An In atom (bonded to 6 O; to 5 O without the defect; 2.71 Å from the defect) at interstitial H (charge +1; as a hydroxyl; nearest metals Ga at 2.6 Å, Zn at 2.6 Å, In at 2.7 Å, In at 2.7 Å and In at 2.7 Å) in amorphous In-Ga-Zn oxide (In:Ga:Zn = 2:3:1) was studied in DFT-r2SCAN (remark: not checked against measurements; a learned potential made the glass; the structure isn't a minimum in HSE06; includes a lasting rearrangement of the glass; without the cell's charged background, about 0.2 eV higher per unit of positive charge; with the core hole its sign may differ), where its In 1s binding energy shift without final-state effects, relative to the In average in the defect-free film equals -0.23 eV and its initial-state indium 1s core-electron binding energy minus that of the same atom without the defect equals -0.40 eV.
Within DFT-r2SCAN, an In atom (bonded to 5 O; 2.71 Å from the defect) at interstitial H (charge -1; as a hydroxyl; nearest metals In at 2.4 Å, In at 2.5 Å, In at 2.7 Å, In at 2.9 Å and Ga at 3.2 Å) in amorphous In-Ga-Zn oxide (In:Ga:Zn = 10:1:1) (remark: not checked against measurements; a learned potential made the glass; it may ionize in a larger cell; metals trap two of the electrons, and in HSE06 such forms are almost never as stable as charge +1; includes a lasting rearrangement of the glass; without the cell's charged background, about 0.2 eV higher per unit of positive charge; with the core hole its sign may differ) is found to have an In 1s binding energy shift without final-state effects, relative to the In average in the defect-free film of 0.16 eV and an initial-state indium 1s core-electron binding energy minus that of the same atom without the defect of -0.03 eV.
Within DFT-r2SCAN, an In atom (bonded to 5 O; 3.47 Å from the defect) at an O vacancy holding one H (charge +1; as H on metal; the missing O was bonded to 3 In; nearest metals In at 2.0 Å, In at 2.3 Å, In at 3.4 Å, In at 3.6 Å and In at 3.8 Å) in amorphous In-Zn mixed oxide with a molar In-to-Zn ratio of 2:1 (remark: not checked against measurements; a learned potential made the glass; without the cell's charged background, about 0.2 eV higher per unit of positive charge; with the core hole its sign may differ) is found to have an In 1s binding energy shift without final-state effects, relative to the In average in the defect-free film of 0.16 eV and an initial-state indium 1s core-electron binding energy minus that of the same atom without the defect of -0.01 eV.
An In atom (with a share of the trapped electrons; neighbours O at 2.09, 2.17, 2.17 and 2.17 Å; nearest metal In at 2.87 Å; 2.67 Å from the defect) at interstitial H (charge -1; as a hydroxyl; nearest metals Zn at 2.5 Å, Zn at 2.6 Å, In at 2.7 Å, In at 2.7 Å and In at 2.8 Å) in amorphous In-Zn oxide (In:Zn = 5:1) was studied in DFT-r2SCAN (remark: not checked against measurements; a learned potential made the glass; it may ionize in a larger cell; metals trap two of the electrons, and in HSE06 such forms are almost never as stable as charge +1; without the cell's charged background, about 0.2 eV higher per unit of positive charge; with the core hole its sign may differ), where its In 1s binding energy shift without final-state effects, relative to the In average in the defect-free film equals 0.27 eV and its initial-state indium 1s core-electron binding energy minus that of the same atom without the defect equals 0.51 eV.
An In atom (bonded to 6 O; 3.46 Å from the defect) at interstitial H (charge -1; as H on metal; nearest metals In at 1.9 Å, Zn at 2.0 Å, In at 2.2 Å, In at 3.0 Å and In at 3.4 Å) in amorphous In-Zn mixed oxide with a molar In-to-Zn ratio of 1:1 was studied in DFT-r2SCAN (remark: not checked against measurements; a learned potential made the glass; usually not the lowest form at this charge; includes a lasting rearrangement of the glass; without the cell's charged background, about 0.2 eV higher per unit of positive charge; with the core hole its sign may differ), where its In 1s binding energy shift without final-state effects, relative to the In average in the defect-free film equals -0.08 eV and its initial-state indium 1s core-electron binding energy minus that of the same atom without the defect equals -0.01 eV.
An In atom (bonded to 5 O; to 6 O without the defect; 2.41 Å from the defect) at an O vacancy holding one H (charge -1; as H on metal; the missing O was bonded to 3 In and 1 Ga; nearest metals Ga at 1.5 Å, In at 2.4 Å, In at 2.4 Å, In at 2.5 Å and Ga at 3.6 Å) in amorphous In-Ga mixed oxide with a molar In-to-Ga ratio of 1:1 was studied in DFT-r2SCAN (remark: not checked against measurements; a learned potential made the glass; it may ionize in a larger cell; metals trap two of the electrons, and in HSE06 such forms are almost never as stable as charge +1; without the cell's charged background, about 0.2 eV higher per unit of positive charge; with the core hole its sign may differ), where its In 1s binding energy shift without final-state effects, relative to the In average in the defect-free film equals 0.30 eV and its initial-state indium 1s core-electron binding energy minus that of the same atom without the defect equals 0.55 eV.
An In atom (bonded to 4 O; 3.70 Å from the defect) at an O vacancy (charge +2; the missing O was bonded to 2 In and 2 Zn; nearest metals Zn at 2.2 Å, In at 2.5 Å, Zn at 2.6 Å, In at 2.7 Å and Zn at 3.6 Å) in a-InGaZnO (In:Ga:Zn = 3:1:1) was studied in DFT-r2SCAN (remark: not checked against measurements; a learned potential made the glass; without the cell's charged background, about 0.2 eV higher per unit of positive charge; with the core hole its sign may differ), where its In 1s binding energy shift without final-state effects, relative to the In average in the defect-free film equals 0.06 eV and its initial-state indium 1s core-electron binding energy minus that of the same atom without the defect equals 0.01 eV.